First-principles data

DFT-r2SCAN gives a Mo3Be(210) slab (#223) a specific surface energy of 2.92 J/m². DFT-PBE predicts that a CrB-type ScGa(010) slab has a specific surface energy of 0.92 J/m².